Calculated properties

## Ca5VO6 [C2/m], -1% uniaxial strain along [010]
MACE-MPA-0 (machine-learned potential) results
remark: not the ground state
volume: 13.4 Å³ per atom

## K2NaLiTe2 [P-4m2]
PET-OMat-S (machine-learned potential) results
energy of formation: -1.03 eV per atom

## intermetallic LiScPd2 [P4/mmm, tetragonal]
GGA-PBEsol results
volume: 15.1 Å³ per atom

## LaRhSi2 (lanthanum rhodium silicide) [R-3m, rhombohedral]
r2SCAN meta-GGA results
density of states within about 0.2 eV of the Fermi level: 0.404 states/eV per atom
mean Fermi velocity: 4.644 10⁵ m/s
Drude plasma energy (mean over directions): 3.766 eV
Drude plasma energy (in the basal plane): 4.170 eV
Drude plasma energy (along c): 2.790 eV
resistivity times mean free path, ρλ (mean over directions): 19.12 10⁻¹⁶ Ω m²